According to r²SCAN, Mo3HfCN3 (space group P4mm) (on the lattice of Ti3HfCN3) has a density of states within about 0.2 eV of the Fermi level of 0.540 states/eV per atom.